Computed values

tetragonal In<sub>8</sub>Cu<sub>7</sub>PbTe<sub>16</sub> (#82) | HSEsol | volume per atom 30.9 A^3/atom
monoclinic Bi<sub>2</sub>Pb<sub>4</sub>Se<sub>7</sub> (#12) | r²SCAN+rVV10 | volume per atom 29.7 A^3/atom